compound	case	method	remark	result
Pca2₁ HfO2 with Ga on 9.38% and V on 9.38% of the cation sites	zero external stress, one Hf26Ga3V3O64 SQS supercell, one domain, index 1 for the long axis and 3 for the polar axis, pointing along P relative to fluorite	r2SCAN	not checked against measurements; uncertain, as one strain is very soft	d31 -312.6 pm/V; d32 47.6 pm/V; d15 -472.6 pm/V; d24 -11.9 pm/V
wurtzite Al0.67Sc0.33N alloyed with Ca and Ti at 8.33% and 8.33% of the cation sites, respectively	fully relaxed, single Al24Sc16Ti4Ca4N48 SQS, single domain	LDA	the same calculation in r2SCAN+rVV10 missed its lab check; uncertain, as one strain is very soft	d31 -89.7 pm/V; d15 -1.7 pm/V